Simulation summary

r2SCAN+D3(BJ) predicts that a neutral Hf vacancy defect in ScHf3N4 [Pm-3m, cubic] (relative to the pure elements, supercell of 32 atoms) (remark: doubtful) has an E_form of 2.8 eV.
AM05 gives a neutral Zn vacancy defect in Ba4Au3Zn [Pmm2, orthorhombic] (relative to the pure elements, supercell of 32 atoms) (remark: doubtful: it includes the strain energy of another functional's geometry) an E_form of 0.6 eV.
HSE06 hybrid DFT gives a neutral Ni vacancy defect (site 1 of 4) in Sc3Ni8Sn [Cm, monoclinic] (relative to the pure elements, supercell of 36 atoms) (remark: doubtful: it includes the strain energy of another functional's geometry) an E_form of 1.2 eV.
PET-MAD-S 1.6+D3(BJ) (machine-learned potential) gives a neutral Sb vacancy (site 2 of 3) in Al4AsSb3 [I-42m] (32-atom cell, from the pure elements) an E_form of 3.7 eV.